Computed values

compound & symmetry & system & functional & remark & result \\
\hline
rocksalt barium sulfide & - & - & DFT-PBE & - & Hill shear modulus 24.47 GPa; polycrystalline Young's modulus (Hill) 61.47 GPa; stiffness matrix element C11 90.23 GPa; stiffness matrix element C12 17.80 GPa; stiffness matrix element C44 18.74 GPa; polycrystalline Poisson's ratio ν (Hill average) 0.256 \\
TaSeS & - & two-dimensional crystal & DFT (LDA) & doubtful: the cell and its end members may not have kept one structure & mixing energy relative to isostructural TaS2 and TaSe2 sheets -6.449 meV per atom \\
rhombohedral InAlO3 & R3c & - & revPBE & - & ΔEf -2.03 eV atom⁻¹ \\
cubic La4BiSb3 & Pm-3m & - & PBEsol+D3 & - & computed electronic gap between occupied and empty levels 0.000 eV \\
orthorhombic HfTiN(100) surface & Cmmm & 13.9 Å slab & DFT-PBEsol & - & E_vac − EF 3.62 eV \\
rhombohedral NbSiC2(11-20) surface & R3m & 6.4 Å slab & DFT-PBE & - & average nearest-neighbor distance ⟨dNN⟩ 1.896 Å; film thickness t from the outermost nuclear positions 4.854 Å; shortest interatomic distance d_min 1.807 Å \\
PdAu & R-3m & - & revTPSS & doubtful & average DOS within approximately ±0.4 eV of the Fermi level 0.657 states/eV per atom \\
AlIn2GaO6 & R3 & - & DFT-PBE & - & ρ 6.353 g cm⁻³; average nearest-neighbor distance ⟨dNN⟩ 1.976 Å; cell parameter a 5.265 Å; unit cell dimension c 13.80 Å; average distance d_avg from Ga to the 6 nearest atoms 2.053 Å; average distance d_avg from In to the 6 nearest atoms 2.209 Å \\